Computed values

Q: What does ωB97X-D3(BJ) give for gaseous IrCp(CO)(PF3)⁻ (doublet, anion of: carbonyl(cyclopentadienyl)(trifluorophosphine)iridium)?
A: The shortest Ir-C distance (center to ligand) is 1.848 Å, the longest Ir-C distance (center to ligand) is 2.755 Å, the Ir-P distance is 2.092 Å, the C-Ir-Cp angle is 128 degrees, the C-Ir-P angle is 98 degrees and the Cp-Ir-P angle is 134 degrees.

Task: estimate the ωB97X-D3(BJ) result for gaseous Ir(allyl)⁺ (doublet, cation of: (allyl)iridium).
Answer: shortest Ir-C distance (center to ligand) 2.069 Å and longest Ir-C distance (center to ligand) 2.077 Å

Q: What does ωB97X-D3(BJ) give for gaseous IrMe(CO) (name: carbonyl(methyl)iridium)?
A: The shortest Ir-C distance (center to ligand) is 1.765 Å, the longest Ir-C distance (center to ligand) is 1.986 Å and the C-Ir-C angle is 96 degrees.

Q: What does ωB97X-D3(BJ) give for gaseous Ir(C5Me5)(C2H4)2 (name: bis(ethylene)(pentamethylcyclopentadienyl)iridium)?
A: The shortest Ir-C distance (center to ligand) is 2.095 Å, the longest Ir-C distance (center to ligand) is 2.254 Å, the C2H4-Ir-C2H4 angle is 95 degrees, the smallest C2H4-Ir-C5Me5 angle is 132 degrees and the largest C2H4-Ir-C5Me5 angle is 133 degrees.

Q: What does ωB97X-D3(BJ) give for gaseous IrCp(PF3)⁻ (doublet, anion of: (cyclopentadienyl)(trifluorophosphine)iridium)?
A: The shortest Ir-C distance (center to ligand) is 2.263 Å, the longest Ir-C distance (center to ligand) is 2.324 Å, the Ir-P distance is 2.066 Å and the Cp-Ir-P angle is 153 degrees.

Q: What does ωB97X-D3(BJ) give for gaseous Ir(EtCp)(cod)⁻ (doublet, anion of: (1,5-cyclooctadiene)(ethylcyclopentadienyl)iridium) (remark: the ion is at best metastable)?
A: The shortest Ir-C distance (center to ligand) is 2.095 Å, the longest Ir-C distance (center to ligand) is 2.863 Å and the EtCp-Ir-cod angle is 176 degrees.

Q: What does ωB97X-D3(BJ) give for gaseous IrCp(C2Me2)(CO)⁻ (doublet, rearranged, anion of: (2-butyne)(carbonyl)(cyclopentadienyl)iridium)?
A: The shortest Ir-C distance is 1.853 Å.

Q: What does ωB97X-D3(BJ) give for gaseous IrCp(C2H4)⁺ (doublet, cation of: (cyclopentadienyl)(ethylene)iridium)?
A: The shortest Ir-C distance (center to ligand) is 2.112 Å, the longest Ir-C distance (center to ligand) is 2.239 Å and the C2H4-Ir-Cp angle is 141 degrees.